Computed values

r2SCAN+rVV10 gives a free-standing (011) film of 8 cation layers cut from polar orthorhombic (Pca21) Hf0.5Zr0.5O2 (polar axis c, Hf and Zr in alternate planes, with 3 × (O replaced by 2 F) on each face per 37 Å² cell) (remark: not checked against measurements) a mean F–cation bond distance, F with 2 cation neighbors, film interior of 2.15 Å and a mean Bader charge, F with CN = 2 (cations), inside the film of -0.80 e.